formula	symmetry	functional	result
cesium rubidium sodium fluoride CsRbNaF3	P21/m	r2SCAN meta-GGA	VB1–VB2 splitting 0.00 eV
Ca-Y-Au compound CaY2Au2	P4/mbm	r2SCAN meta-GGA	yttrium 4d occupation number per atom 2.2; occupied Y 4d band centre relative to E_F -2.08 eV; gold 5d occupation number per atom 9.6; occupied Au 5d band centre relative to E_F -5.06 eV
marcasite NaO2	-	r2SCAN meta-GGA	B/G ratio 2.96; speed of longitudinal sound waves 4.75 km s⁻¹; v_t 2.29 km s⁻¹; mean sound velocity v_m 2.58 km s⁻¹; Debye characteristic temperature 325 K; κ_ph,min 0.93 W m⁻¹ K⁻¹
Y5SiS4	I4/m	r2SCAN meta-GGA	bulk modulus 90 GPa